DFT results

rev-vdW-DF2 gives the Co(CO)3(NO)/TiN(100) adsorption system with a bare substrate (coverage 0.86 × 10¹⁴ cm⁻², molecular state) (remark: partly dissociated, with a bond stretched by over 18%) a shortest N(adsorbate)-Ti(surface) bond length of 1.91 angstrom. r2SCAN+rVV10 gives NH3 on the hydroxylated (001) facet of anatase-phase TiO2 carrying 4.7 terminal OH groups per nm² (coverage 0.78 × 10¹⁴ cm⁻², molecular state) (remark: the real surface's reconstruction is left out; at best metastable, as a reacted form is lower in r2SCAN+rVV10) a shortest N(adsorbate)-Ti(surface) bond length of 2.27 angstrom and a maximum adsorption-induced N–H bond length change of 0.003 angstrom.